Simulation summary

1. B2 Rh5 Sc2 Ti1 in P4/mbm: r2SCAN + spin-orbit coupling (remark: The undoped crystal's own electrons and holes change the coefficient by 10 μV/K or more up to 10²¹ per cm³ at 300 K, up to 10²¹ at 600 K and up to 10²¹ at 900 K, and the second set's often at heavier doping and lower temperature too. Those values, of which some even have their sign reversed, hang on the overlap, and on giving electrons and holes the same relaxation time. r2SCAN can close a real gap) undoped Seebeck coefficient (a, 300 K) -20 μV/K, undoped Seebeck coefficient (a, 600 K) -23 μV/K, undoped Seebeck coefficient (a, 900 K) -16 μV/K, undoped Seebeck coefficient (c, 300 K) -4 μV/K, undoped Seebeck coefficient (c, 600 K) -8 μV/K, undoped Seebeck coefficient (c, 900 K) -11 μV/K
2. Ba1 Pd1 Te1 in I4<sub>1</sub>md: HSE06 + spin-orbit coupling undoped Seebeck coefficient (600 K) 479 μV/K, undoped Seebeck coefficient (900 K) 291 μV/K
3. Ag2 Ge1 Se1 Te2 in Cmc2<sub>1</sub>: r2SCAN + spin-orbit coupling (remark: The undoped crystal's own electrons and holes change the coefficient by 10 μV/K or more up to 10¹⁸ per cm³ at 300 K, up to 10¹⁹ at 600 K and up to 10²⁰ at 900 K, and the second set's often at heavier doping and lower temperature too. Those values, of which some even have their sign reversed, hang on the gap, and on giving electrons and holes the same relaxation time. r2SCAN usually makes a gap too narrow. HSE06 gives these bands a gap of 0.53 eV) undoped Seebeck coefficient (300 K) -224 μV/K, undoped Seebeck coefficient (600 K) -123 μV/K, undoped Seebeck coefficient (900 K) -73 μV/K
4. Hf1 S5 Sc2 in Cmcm: r2SCAN + spin-orbit coupling undoped Seebeck coefficient (900 K) 510 μV/K
5. Ge3 Se1 Te2 in C2/m: r2SCAN + spin-orbit coupling (remark: The undoped crystal's own electrons and holes change the coefficient by 10 μV/K or more up to 10¹⁸ per cm³ at 300 K, up to 10¹⁹ at 600 K and up to 10²⁰ at 900 K, and the second set's often at heavier doping and lower temperature too. Those values hang on the gap, and on giving electrons and holes the same relaxation time. r2SCAN usually makes a gap too narrow. HSE06 gives these bands a gap of 0.31 eV) undoped Seebeck coefficient (third, 300 K) 109 μV/K, undoped Seebeck coefficient (third, 600 K) 75 μV/K, undoped Seebeck coefficient (third, 900 K) 58 μV/K
6. Ba1 Bi2 Sr2 in P-3m1: HSE06 + spin-orbit coupling undoped Seebeck coefficient (a, 600 K) -760 μV/K, undoped Seebeck coefficient (a, 900 K) -500 μV/K, undoped Seebeck coefficient (c, 600 K) -173 μV/K, undoped Seebeck coefficient (c, 900 K) -208 μV/K
7. AuInO2 in R-3m: HSE06 + spin-orbit coupling undoped Seebeck coefficient (a, 600 K) 16 μV/K, undoped Seebeck coefficient (a, 900 K) 7 μV/K, undoped Seebeck coefficient (c, 600 K) -685 μV/K, undoped Seebeck coefficient (c, 900 K) -500 μV/K
8. C3 K1 N3 O4 in C2/m: HSE06 + spin-orbit coupling undoped Seebeck coefficient (best conducting, 900 K) -182 μV/K, undoped Seebeck coefficient (second, 900 K) 658 μV/K, undoped Seebeck coefficient (third, 900 K) 100 μV/K